Simulation summary

[r2SCAN meta-GGA] Al4RhY (Cmcm): mean Bader effective charge QB of Y = 1.55 e, mean Bader effective charge QB of Rh = -4.13 e, mean Bader effective charge QB of Al = 0.64 e
[r²SCAN+rVV10] La5Sb2Sn2 (Cmce): mean Bader effective charge QB of La = 1.35 e, mean Bader effective charge QB of Sn = -1.65 e, mean Bader effective charge QB of Sb = -1.71 e
[r2SCAN meta-GGA] CaPd2Sn2 (C2/m): mean Bader effective charge QB of Ca = 1.46 e, mean Bader effective charge QB of Pd = -0.82 e, mean Bader effective charge QB of Sn = 0.09 e
[r2SCAN meta-GGA] Sc6BiSb3As2 (C2/m): mean Bader effective charge QB of Sc = 1.61 e, mean Bader effective charge QB of Bi = -1.45 e, mean Bader effective charge QB of Sb = -1.56 e, mean Bader effective charge QB of As = -1.76 e
[r2SCAN meta-GGA] SrHf4(PO4)6 (R-3): mean Bader effective charge QB of Sr = 1.73 e, mean Bader effective charge QB of Hf = 2.86 e, mean Bader effective charge QB of P = 3.92 e, mean Bader effective charge QB of O = -1.53 e
[r²SCAN+rVV10] BiPaS4 (C2/m): mean Bader effective charge QB of Bi = 1.39 e, mean Bader effective charge QB of Pa = 2.33 e, mean Bader effective charge QB of S = -0.93 e
[r2SCAN meta-GGA] Cu3Er2KSe5 (Cmcm): mean Bader effective charge QB of K = 0.83 e, mean Bader effective charge QB of Er = 1.86 e, mean Bader effective charge QB of Cu = 0.35 e, mean Bader effective charge QB of Se = -1.12 e
[r2SCAN meta-GGA] tungsten mononitride (WN) (Cm): mean Bader effective charge QB of W = 1.47 e, mean Bader effective charge QB of N = -1.47 e
[r2SCAN meta-GGA] Ga3MnSc3 (C2/m): mean Bader effective charge QB of Sc = 1.50 e, mean Bader effective charge QB of Mn = -0.18 e, mean Bader effective charge QB of Ga = -1.44 e
[r2SCAN meta-GGA] EuK2Nb5O15 (Pbam): mean Bader effective charge QB of K = 0.88 e, mean Bader effective charge QB of Eu = 2.11 e, mean Bader effective charge QB of Nb = 2.91 e, mean Bader effective charge QB of O = -1.23 e
[r2SCAN meta-GGA] BaZnF6 (R-3m): mean Bader effective charge QB of Ba = 1.79 e, mean Bader effective charge QB of Zn = 1.83 e, mean Bader effective charge QB of F = -0.60 e
[r²SCAN+rVV10] NbS6V2 (C2/m): mean Bader effective charge QB of Nb = 1.95 e, mean Bader effective charge QB of V = 1.56 e, mean Bader effective charge QB of S = -0.84 e